Calculated properties

At the mBEEF level, InAl3AsSb3 (No. 160) shows a mean electron effective mass of 0.16 m_e.

According to DFT (r2SCAN), IrNi2GaB (No. 123) has a volume of 11.8 Å³/atom.

At the TM level, AgTaWMo (Pm) (remark: doubtful: it includes the strain energy of another functional's geometry) shows a formation energy of 0.32 eV/atom.

According to HISS, TaPd2 (No. 71) has a density of states within about 0.2 eV of the Fermi level of 0.431 states/eV per atom and a mean Fermi velocity of 5.832 10⁵ m/s.